Computed values

formula, system, theory, remark, result
a-Al2O3 (7.2 OH/nm²), "methanesulfonic acid adsorbed, 1.11 nm² cell", rev-vdW-DF2//r2SCAN+rVV10, not checked against measurements; one patch of a glass that a learned potential made; the slab has a lower form, E_ads of the molecule (negative = bound) -1.33 eV
amorphous In-Ga-Zn oxide (In:Ga:Zn = 3:1:1), "O atom (bonded to 2 In and 1 Zn; 3.83 Å from the defect) at an O vacancy (charge +2; the missing O was bonded to 4 In; nearest metals In at 2.4 Å, Ga at 2.4 Å, In at 2.6 Å, In at 2.7 Å and In at 2.7 Å)", LAK on r2SCAN geometries, such values missed their lab check; a learned potential made the glass; the structure isn't a minimum in HSE06, ¹⁷O QCC (C_Q) 4.61 MHz
MoBr3 on Si-terminated tetragonal MoSi2(112), -, rev-vdW-DF2, -, ZPE change on adsorption 0.03 eV; Bader net charge Q_ads -1.15 e; adsorption-induced work function shift Δφ for a surface area of 1.24 nm² per adsorbate 0.59 eV; highest adsorbate normal-mode frequency (harmonic approximation) 252 cm-1
H_O in a-InGaZnO4 (cooling rate 3 K/ps), "charge -1, with H bonded to Zn at 1.82 Å, In at 1.93 Å, and 2.53 Å from the nearest O", r2SCAN, a learned potential made the glass; this method's wavenumbers just missed their lab check, ω_max of H (harmonic) 1211 cm-1; net Bader charge of H -0.48 e
InF3(01-12) slab, "top In atom (originally bonded to 6 F) carrying 3 I (the surface has 3 F fewer), 1.17 nm² cell", r2SCAN+rVV10, a state may be metastable, "net Bader charge on the In atom 1.57 e; overall QTAIM (Bader) charge of the ligands -1.07 e; outward movement of the In atom 1.17 Å; minimum bond length of the In atom to the surface 2.07 Å; remaining surface coordination of the In atom, ligands excluded 2"
a Ga vacancy with added 3 H near the interface of amorphous SiO2 on amorphous InGaZnO4 (model 2), 2.4 Å into the amorphous InGaZnO4 from interface 1, r2SCAN, one site in one model; includes a wider rearrangement of the stack; an unsure charge correction; not checked against measurements, "E_b relative to 3 free H atoms (positive if bound), E_F at the VBM of a-InGaZnO4 12.86 eV"
a-SiO2 (4.1 OH/nm²), "reaction OH* + ethanedithiol → C2H5S2* + H2O (ethanedithiol = 1,2-ethanedithiol), 1.45 nm² cell", HSE06-D3(BJ)//r2SCAN+rVV10, not checked against measurements; one patch of a glass that a learned potential made; the slab has a lower form, "adsorbed-product state energy with respect to the isolated reactants -0.37 eV; reaction energy including product desorption, relative to the separated reactants 0.29 eV; E(separated products) − E(separated reactants), with the surface annealed 0.09 eV; ΔE_des (gaseous product) 0.65 eV"
AuCd-type IrMo, "(111) top surface, current in that plane and perpendicular to [1-10], single crystal with fully diffuse surfaces", r2SCAN + a Boltzmann size-effect model, not checked against measurements; its bulk resistivity comes from a calculation that missed its lab check; the phonons aren't converged, "295 K resistivity of a square nanowire, 5 nm × 5 nm cross-section 26.8 μΩ-cm; 295 K resistivity of a square nanowire, 10 nm × 10 nm cross-section 18.9 μΩ-cm; 295 K resistivity of a square nanowire, 20 nm × 20 nm cross-section 15.0 μΩ-cm"